Formula, Space group, Case, Theory, Maximum first-shell bond length around selenium [Å], Relative change in volume ΔV/V0 [%]
MoSSe, Cm, at 0.5 GPa, PBE+D3(BJ), 2.528, -0.998